Simulation summary

| Formula | Space group | Case | Theory | H–P bond length at the defect [Å] |
|---|---|---|---|---|
| molybdenite (molybdenum disulphide) | P6_3/mmc, no. 194 | complex of P incorporated on the S sublattice and H at an interstitial site (P_S–H_i), 2H, expt. lattice, q = 0, defect point group C_3v | HSE | 1.402 |